Calculated properties

COTe [R3m, no. 160], at a pressure of 1 GPa / r2SCAN+D3(BJ) / calculated band gap E_g 2.75 eV